DFT results

formula, symmetry, case, functional, remark, result
CaY₆TcSi₈O₂₈, No. 1, -, r²SCAN, -, shear modulus 61 GPa; Young's modulus 154 GPa
Ba₁₀(O₂)(PO₄)₆, No. 2, -, HSE06, -, computed band gap 4.53 eV
B7O2N5F2, P21, -, DD-r2SCANH, -, excess of the least direct gap over the band gap by DD-r2SCANH 0.00 eV
chrysoberyl (BeAl₂O₄), -, N atom occupying an O lattice site, "r2SCAN, against HSE06's band edges", -, "defect's donor level, below the conduction-band bottom 6.68 eV; defect's acceptor level, above the valence-band top 2.96 eV; depth of N's deepest level 2.96 eV"
Zn₃BeO₄, No. 31, -, "the study of doping limits (r2SCAN+rVV10, against HSE06's band edges)", -, p-type doping limit above the valence-band top 0.10 eV; n-type doping limit below the conduction-band bottom -0.92 eV
B₅C₂N₅, No. 8, -, an optimally tuned hybrid (PBE-based), -, "computed excess of the least direct gap over the band gap, by the optimally tuned hybrid 0.00 eV; tuned share of exact exchange at short range 23.6 %; spread of the Wannier function that it's tuned on 2.33 Å²"
LiLaPd6B, F-43m, (111) surface, PBEsol, -, surface energy 1.36 J/m²
SrCaBe₂O₄, No. 7, -, r2SCAN+rVV10, -, density 4.00 g/cm³; cohesive energy 5.97 eV/atom
Ag₈Al₆RhHfF₃₂(100) surface, No. 2, -, r²SCAN, perhaps lowered by a distortion, surface energy 0.53 J/m²
Cu₂Nb₄O₁₁, No. 1, -, r²SCAN, -, formation energy -2.41 eV per atom
Rb₂O₂, No. 189, -, "the study of doping limits (r2SCAN, against HSE06's band edges)", -, p-type doping limit above the valence-band top -0.05 eV; n-type doping limit below the conduction-band bottom 1.68 eV
Cd₂CoMnSi₂O₁₀, No. 2, -, r²SCAN, -, volume 10.7 Å³ per atom
Sr8Fe7WO24, Pm-3m, -, r2SCAN+U, -, volume 11.7 Å³ per atom
SrCa₂SnTe₄, No. 166, -, HSE06, -, computed band gap 1.24 eV
SnGe₃O₆, No. 146, -, r²SCAN, -, density 4.93 g/cm³; cohesive energy 4.81 eV/atom
ThCu2Zn9, I41/amd, -, r²SCAN, -, formation energy -0.26 eV per atom
KYHf₂Te₂O₁₂, No. 147, -, r²SCAN, -, bulk modulus 71 GPa
Cu₂O(101) surface, No. 139, slab: large, r²SCAN, -, adsorption energy of H by r2SCAN 0.63 eV; adsorption energy of O by r2SCAN 1.96 eV; adsorption energy of H less that of O by r2SCAN -1.33 eV
LiUO₂(AsO₄)·4H₂O, No. 85, -, HSE06, -, computed least direct gap 5.02 eV; computed band gap with spin-orbit coupling 4.63 eV
YZrN₂, No. 166, -, r²SCAN, -, density 6.55 g/cm³; energy above competing phases 21 meV/atom; cohesive energy 6.80 eV/atom; states at Fermi level 0.20 per eV per atom
Ni2Np7O16, I41/amd, -, r2SCAN+U, -, formation energy -3.28 eV per atom
CaNbO₃(120) surface, No. 62, -, r²SCAN, -, surface energy 1.46 J/m²
K3Ca12Bi4Se3Br9, Pm-3n, (100) surface, r²SCAN, -, ionization potential 3.49 eV
Cu₅Ga₂Al₃O₁₀, No. 12, -, r²SCAN, -, net magnetic moment 0.00 μB per atom